tetragonal GaOF [P41212]; DFT-r2SCAN; electron mass (in the ab plane) 0.40 m_e; electron mass (along c) 0.33 m_e
NaPmCr2O8 [I-4m2]; DFT-r2SCAN; electron mass (in the ab plane) 1.2 m_e; electron mass (along c) 1.2 m_e
rhombohedral La2MgPtO6 [R-3]; DFT-r2SCAN; electron mass (in the ab plane) 2.0 m_e; electron mass (along c) 1.6 m_e
monoclinic BaPtV2O8 [C2/m]; DFT-r2SCAN; electron mass (along b) 1.1 m_e; electron mass (at 4° from a) 1.5 m_e; electron mass (at 4° from the normal to the ab plane) 9.9 m_e